{"compound": "La₆Sb₂AsTe₃", "space_group": "P1̄", "system": "neutral tellurium vacancy defect (Vac_Te) (site 2 of 2), 36 atoms per supercell", "method": "HSE06 hybrid DFT", "density of states N(E) averaged over approximately EF ± 0.4 eV [states/eV per atom]": 0.385}
{"compound": "Sc₂HfGa", "space_group": "P4/mmm", "system": "(110) facet, 4.5-Å-thick slab", "method": "MS-PBEl", "work function [eV]": 3.51}
{"compound": "Ga (gallium)", "system": "thin (010)-oriented layer, ca. 12 Å thick, outermost gallium exchanged for aluminum", "method": "DFT (PBEsol)", "remark": "doubtful", "vertical distance between the top and bottom atoms [Å]": 10.06}
{"compound": "Hf₅MoRu₄", "space_group": "P4/mmm", "system": "(101) facet, 6.3-Å-thick slab", "method": "HSE06 hybrid DFT", "calculated bandgap [eV]": 0.00}
{"compound": "Sc₂Co₃Ga", "space_group": "P6₃/mmc", "method": "PET-OMat-S (machine-learned potential)", "volume per atom [A^3/atom]": 14.3}
{"compound": "Mg₂BiN", "space_group": "R3̄m", "system": "(112̄0) facet, 6.6-Å-thick slab", "method": "DFT (PBEsol)", "electron affinity (EA) [eV]": 3.70}
{"compound": "Ti₂NbZn", "space_group": "I4/mmm", "system": "neutral nitrogen interstitial (Nᵢ), pure-element reservoirs, 36-atom supercell", "method": "HSE06 hybrid DFT", "remark": "doubtful: it includes the strain energy of another functional's geometry", "energy of formation [eV]": -3.05}
{"compound": "WHfTiS6", "space_group": "P312", "method": "PET-OMat-S (machine-learned potential)", "polycrystalline shear wave velocity [km s⁻¹]": 3.115, "Debye characteristic temperature from elastic data [K]": 383.2}
{"compound": "TaAg₄", "space_group": "I4/m", "method": "r²SCAN+SOC", "calculated bandgap [eV]": 0.00}
{"compound": "PdAu9Ag2", "space_group": "P4/mmm", "system": "neutral Pd-on-Ag antisite, 24-atom cell, from the pure elements", "method": "vdW-DF2", "remark": "doubtful: it includes the strain energy of another functional's geometry", "energy of formation [eV]": -0.45}
{"compound": "Ba₂Hf₃O₈", "space_group": "C2/m", "system": "(110) facet, 17.1-Å-thick slab", "method": "DFT (PBEsol)", "remark": "doubtful: two programs disagree under PBEsol", "calculated bandgap [eV]": 3.57}
{"compound": "V₃MoB₄", "space_group": "Pm", "method": "r2SCAN meta-GGA", "mean V–neighbor distance (7 nearest neighbors) [Å]": 2.266, "mean Mo–neighbor distance (7 nearest neighbors) [Å]": 2.302}
{"compound": "TiRh₂", "system": "thin (010)-oriented layer, ca. 8 Å thick, outermost rhodium exchanged for nickel", "method": "HISS", "density of states N(E) averaged over approximately EF ± 0.2 eV [states/eV per atom]": 0.477}
{"compound": "InSb₂Se", "space_group": "P1̄", "system": "(010) facet, 20.9-Å-thick slab", "method": "HSE06 hybrid DFT", "electron affinity (EA) [eV]": 3.85}
{"compound": "B-type yttria", "system": "lead-for-yttrium substitution (Pb_Y) (site 2 of 3), 1/12 substitution", "method": "r2SCAN meta-GGA", "ΔE_sub [eV]": 7.80}
{"compound": "Rb₂Cu₂ZrS₄", "space_group": "C2/m", "system": "(010) facet, 5.7-Å-thick slab", "method": "r2SCAN meta-GGA", "E_vac − E_VBM [eV]": 3.14}
{"compound": "Ti₂Se₃", "space_group": "P2₁/m", "method": "r2SCAN meta-GGA", "lattice parameter a [Å]": 6.496, "lattice parameter b [Å]": 3.608, "lattice parameter c [Å]": 9.084, "D_calc [g/cm^3]": 5.359, "mean nearest-neighbour (NN) spacing [Å]": 2.535, "angle between the a and c axes of the conventional cell [degrees]": 104.5}
{"compound": "SrPt₂Zn₄", "space_group": "P4₂/mnm", "system": "neutral platinum vacancy defect (Vac_Pt), pure-element reservoirs, 28-atom supercell", "method": "DFT (PBEsol)", "energy of formation [eV]": 1.79}
{"compound": "Sc₁₀Ge₃Te₃", "space_group": "P6̄2m", "system": "neutral scandium vacancy defect (Vac_Sc) (next to 2 Ge, 10 Sc and 3 Te), 32 atoms per supercell", "method": "rev-vdW-DF2", "density of states N(E) averaged over approximately EF ± 0.4 eV [states/eV per atom]": 0.899}
{"compound": "RuIr₃", "space_group": "I4/mmm", "system": "cobalt-for-ruthenium substitution (Co_Ru), 1/8 substitution", "method": "r2SCAN meta-GGA", "remark": "doubtful", "total magnetic moment per cell [μ_B]": 2.524}
{"compound": "MnTe₂S₆", "space_group": "C2/m", "system": "atomically thin sheet, layer count 1", "method": "HSEsol", "E_vac − E_VBM [eV]": 5.92}
{"compound": "FeIrB", "system": "thin (100)-oriented layer, film thickness ~8 Å, plane indexed on the ordered lattice, Mn replacing the outermost Fe atoms", "method": "r2SCAN meta-GGA", "work function [eV]": 4.52}
{"compound": "WC-type molybdenum mononitride", "space_group": "P6̄m2", "method": "PBEsol+DMFT", "largest long-lived d-shell local moment in the paramagnetic state [μ_B]": 0.060, "maximum instantaneous local moment of a d shell [μ_B]": 1.698}
{"compound": "Sc₂ZrN₃", "space_group": "P3̄m1", "system": "(112̄0) facet, 9.5-Å-thick slab", "method": "DFT (PBEsol)", "surface energy per unit area [J m⁻²]": 3.04}